Computed values

HSE06 hybrid DFT predicts that WAlO4 in Cmmm (-4.5% uniaxial strain along [001]) has a lowest q = 0 optical phonon frequency ν_opt (minus sign if imaginary) of 158.1 cm⁻¹.
PET-OMAD-S (machine-learned potential) predicts that NiPt2Te6 in R-3 has a bulk modulus K of 68 GPa.
r2SCAN meta-GGA gives discandium carbide in Fd-3m a bulk modulus K of 89 GPa.
HSE06 hybrid DFT gives Sr2PAt in R-3m a theoretical E_gap of 2.40 eV.